First-principles data

With PBEsol, harmonic, we obtain for NiW2TiB3 (Cmcm) a PBEsol frequency of the lowest zone-center optical mode (imaginary given as negative) of 111 1/cm, a highest Γ-point phonon frequency without LO-TO splitting (PBEsol) of 706 1/cm, a lowest phonon frequency at cell-doubling q-points (PBEsol, negative if imaginary) of 64 1/cm, a largest imaginary phonon frequency from PBEsol (shown as negative, 0 if none) of 0 1/cm, an upper edge of the PBEsol phonon spectrum of 707 1/cm and a ⟨ωph⟩ from PBEsol of 374 1/cm.
Calculations on In4NiLa (Cmcm) with r2SCAN meta-GGA yield an rms electron velocity at the Fermi level of 6.35 10⁵ m/s and a plasma frequency anisotropy ωp,max/ωp,min of 1.46.
Calculations on Cd2B5O9At·H2O (P1) (wavelength: 1064) with crystal optics for second-harmonic generation (r2SCAN's bands, shifted to HSE06's gap) yield a spatial walk-off in the optimum phase-matching direction for SHG of 1064 nm light of 1.0 deg, a birefringence (λ = 1064 nm) of 0.045 and a shortest phase-matched second-harmonic wavelength of 474 nm.
Calculations on Mo2PbTl2O8 (R-3m) with r2SCAN+rVV10 yield a minimum optical phonon frequency at q = 0 of -56 1/cm and a highest phonon frequency at Γ with the non-analytical term correction of 941 1/cm.
Calculations on CdZn(SeCN)4 (P1) with r2SCAN meta-GGA yield a volumetric mass density of 2.91 g/cm3, a decomposition energy (negative if stable) of 405 meV/atom and a cohesive energy Ec of 4.28 eV atom⁻¹. When CdZn(SeCN)4 (tetragonal, I-4) is measured, the density is 3.338 g/cm³ (single crystal, X-ray density).
With rev-vdW-DF2, we obtain for CdBa2 (I4/mmm) an enthalpy of formation of -0.26 eV atom⁻¹.
With r2SCAN+rVV10, we obtain for SrRbPSe2S2 (Pnma) a B0 of 26 GPa.
Calculations on Mg2SbI (I-42d) with DFT (PBEsol) yield an enthalpy of formation of -0.48 eV atom⁻¹.
Calculations on ordered Sn0.5Ge0.5Se (P4/mmm) with r2SCAN+rVV10 yield a volumetric mass density of 5.93 g/cm3, a decomposition energy (negative if stable) of 98 meV/atom, a cohesive energy Ec of 3.49 eV atom⁻¹ and a DOS at EF of 0.06 per eV per atom.
With a calculation of effective masses (r2SCAN on HSE06's structure, without spin-orbit coupling), we obtain for Al2Rb2Sb2O7 (P-3m1) a hole effective mass in the lightest direction of 3.45 m_0, a largest principal effective mass of holes of 7.23 m_0, a separation ΔE between the top valence band and the next lower band at the hole band edge of 0.43 eV, a minimum CB to CB+1 separation ΔE_min around the CBM of 1.23 eV and a minimum VB1–VB2 splitting over states near the VBM of 0.03 eV.
Calculations on TlBa2NaPo4 (I-42m) with r2SCAN+rVV10 yield a static dielectric constant κ of 18.7.
Calculations on LuIn7P8S32 (I-4) with r2SCAN+rVV10 yield a volumetric mass density of 3.22 g/cm3, a decomposition energy (negative if stable) of 27 meV/atom and a cohesive energy Ec of 3.67 eV atom⁻¹.
With r2SCAN meta-GGA, we obtain for Na3MoO4Cl (P-43m) a static dielectric constant κ of 8.4.
Calculations on scheelite-type strontium tungsten oxide with a calculation of effective masses (r2SCAN on HSE06's structure, without spin-orbit coupling) yield a hole effective mass in the lightest direction of 2.78 m_0, a largest principal effective mass of holes of 11.17 m_0, a separation ΔE between the top valence band and the next lower band at the hole band edge of 0.00 eV, a minimum CB to CB+1 separation ΔE_min around the CBM of 0.01 eV and a minimum VB1–VB2 splitting over states near the VBM of 0.00 eV.
Calculations on BiGa2As (P-4m2) with r2SCAN+rVV10 yield an enthalpy of formation of -0.15 eV atom⁻¹.
With r2SCAN meta-GGA, we obtain for AlNb12Ge2Sb (Fm-3) a volumetric mass density of 8.35 g/cm3, a cohesive energy Ec of 6.00 eV atom⁻¹ and a DOS at EF of 1.422 per eV per atom.